Simulation summary

We ran PET-OMAD-S (machine-learned potential) on Cs2SnPbSe6 (space group P1) (remark: doubtful: the cell and its end members may not have kept one structure) and found that its excess enthalpy over a mechanical mixture of P-1 CsSnSe3 and P-1 CsPbSe3 is 21.16 meV per atom.